Computed values

NiGe (P4/nmm, no. 129), -4.5% (110) biaxial strain, out-of-plane dimension fixed by MS2 → electronic density of states near the Fermi level (within about 0.2 eV) 0.272 states/eV per atom, Fermi-surface average of v_F 6.185 10⁵ m/s
SrPdAg4 (P-6m2) by PBEsol → lowest zone-center optical phonon frequency (negative if imaginary) 57.88 cm⁻¹, 300 K lattice-scattering resistivity in the basal plane 7.247 μΩ·cm, phonon-limited resistivity along the c axis at 300 K 5.705 μΩ·cm, electron-phonon interaction constant lambda 0.169, electron mean free path (EMFP) at 300 K 24.39 nm
CsMgSb (P4/nmm) by r²SCAN → theoretical minimum direct energy gap 1.229 eV
CdZn3SSe3 (P3m1, no. 156), at the lattice parameters of MgZn3SSe3 by r²SCAN → static relative permittivity 9.1